formula & space group & case & functional & remark & result \\
\hline
AlCa2GaN2 & #99 & - & DFT-LDA & doubtful: the k-mesh, or the interpolation on it, may be too coarse & average DOS within approximately ±0.2 eV of the Fermi level 0.145 states/eV per atom \\
Lu4AlSiNO8 & P21/c & - & GGA-PBEsol & - & calculated direct gap E_g,dir 3.735 eV \\
AuCuHfIn & #216 & on the lattice of HfPdCuIn & PBEsol+SOC & doubtful & mean Fermi speed 6.911 10⁵ m/s \\
LaSn2TaO6 & Fm-3m & - & SevenNet-0 (machine-learned potential) & - & mean atomic volume 16 Å³ per atom \\
Lu2C2N4O & C2/c & -0.5% biaxial strain in the (001) plane & PET-OMAD-S (machine-learned potential) & - & energy difference ΔE with respect to the unstrained lattice 0.303 meV per atom; mean in-plane stress σ_∥ (positive = tensile) -0.888 GPa \\
N2Zn3 & #164 & - & r²SCAN+D3(BJ)-ATM & - & average DOS within approximately ±0.2 eV of the Fermi level 0.022 states/eV per atom \\
Al3BInN5 & #160 & - & r²SCAN & - & mean atomic volume 10 Å³ per atom \\
CrLuO4 & #15 & on the lattice of LuMoO4 & GGA-PBEsol & - & magnetization M 0.2 μB per atom \\
CrPRu & #62 & at 7.5 GPa & r²SCAN & - & mean atomic volume 13 Å³ per atom \\
Pt2RuSi5Ti & #156 & -0.75% uniaxial strain along [0001] & MACE-MPA-0 (machine-learned potential) & - & energy difference ΔE with respect to the unstrained lattice 0.405 meV per atom; stress along the uniaxial loading direction (positive for tension) -1.056 GPa \\
CoInMn & #107 & - & PBEsol+SOC & - & magnetization M 1.6 μB per atom \\
Li2CaAg2As2 & R-3m & - & r²SCAN & - & formation energy from the elements -0.7 eV/atom \\
Al3NiOs2U3 & #189 & - & GGA-PBEsol & - & mean atomic volume 18 Å³ per atom \\
CoPtRu6Si8 & Pm & - & r²SCAN & doubtful: it includes the strain energy of another functional's geometry & formation energy from the elements -0.6 eV/atom \\
FeNi5Pt & #44 & - & SevenNet-0 (machine-learned potential) & - & mean atomic volume 12 Å³ per atom \\
N2W & #166 & - & BEEF-vdW & - & mean atomic volume 10 Å³ per atom \\
Ba3O4Zn & #38 & - & GW (G0W0 from r²SCAN) & - & calculated direct gap E_g,dir 3.130 eV; median energy of optical transitions 8.898 eV \\
ordered Ta0.25Nb0.75N & #12 & - & SCAN & doubtful: it includes the strain energy of another functional's geometry & ΔE vs. Pmm2 order -0.213 meV per atom \\
As2Cu3KRb2 & #166 & - & HSE12 & - & calculated band gap 2.3 eV \\
SbNS2F6 & C2/m & at 4 GPa & HSE06+D3 & - & calculated band gap 3.4 eV \\
GaSr3 & #123 & - & r²SCAN & - & theoretical density 3.300 g/cm³; avg. NN distance r_NN 3.530 Å; unit-cell parameter a 4.014 Å; c-axis length 10.39 Å; mean Ga-site bond distance (CN = 8) 3.369 Å \\
MnFe3Co3Pt & P4mm & -1% biaxial strain in the (001) plane & PBEsol+DMFT & not the ground state & maximum long-time d-shell magnetic moment in the paramagnetic phase 3.185 μB; largest instantaneous d-shell magnetic moment 3.442 μB \\
Hg2S2SeZn & #5 & - & r²SCAN+rVV10 & doubtful & CBM effective mass 0.49 m₀ \\
GaMn3Sc2 & #166 & at 5 GPa & HSE & - & calculated band gap 0.0 eV \\